Calculated properties

When Hg14BiSe9Te6 in Cm is calculated with DFT (LDA), the calculated E_LUMO − E_HOMO is 0.000 eV. When Hg_i[0] in Cd2HgZn3S6 in Pm (periodic cell with 24 atoms) is calculated with DFT (LDA), the calculated E_LUMO − E_HOMO is 0.454 eV. When V_Mn[0] (site 1 of 2) in MgMn2SnO6 in R3 (periodic cell with 40 atoms) is calculated with DFT-HSE06, the calculated E_LUMO − E_HOMO is 0.000 eV, the total spin moment ms of the cell is 25 Bohr magnetons and the maximum local spin moment is 4.222 Bohr magnetons. We ran HSE06+D3(BJ) on Ru_Ga (site 2 of 2) in γ-GaSe in R3m (1 of 14 replaced) and found that its calculated E_LUMO − E_HOMO is 0.774 eV, its total spin moment ms of the cell is 1 Bohr magnetons and its maximum local spin moment is 0.660 Bohr magnetons. When Pt_Ge in GeSb2Te4 in R3m (1 of 4 replaced) is calculated with DFT (LDA), the calculated E_LUMO − E_HOMO is 0.000 eV. When P_Si (site 2 of 4) in Ge3Si2 in Imm2 (1 of 20 replaced) is calculated with DFT-HSE06, the calculated E_LUMO − E_HOMO is 0.000 eV. We ran DFT-HSE06 on a neutral As vacancy (site 1 of 3) in InGa6As3Sb4 in Imm2 (28-atom cell) and found that its calculated E_LUMO − E_HOMO is 0.000 eV. We ran DFT-PBEsol on Se_Ni[0] (next to 2 S and 4 Se) in a sheet of Ni2Se3S (periodic cell with 36 atoms) and found that its calculated E_LUMO − E_HOMO is 0.149 eV.